Computed values

| Formula | Space group | Case | Method | Remark | Electron effective mass m* [m_0] |
|---|---|---|---|---|---|
| Cd3BeZnSeTe4 | C222, No. 21 | - | rSCAN | - | 0.13 |
| Sc4InN5 | R-3m | +1% biaxial strain in the (0001) plane | WC | - | 0.37 |
| Na2BiSbO6 | R3 | +2% biaxial strain in the (0001) plane | PBE | - | 0.41 |
| Mg6S2Se3Te | P3m1, No. 156 | - | r2SCAN | - | 0.24 |
| MgCd2ZnO4 | Pm, No. 6 | +1.6% biaxial strain in the (100) plane | PBEsol | - | 0.14 |
| InGaAsP | Cm, No. 8 | -3% biaxial strain in the (010) plane | PBEsol | doubtful: the gap is so narrow that the bands may be inverted | 0.06 |
| SnPb3O4 | I4mm, No. 107 | -2.4% biaxial strain in the (001) plane | rev-vdW-DF2 | - | 0.34 |
| SnGeTi4O12 | C2 | - | vdW-DF-cx | - | 1.84 |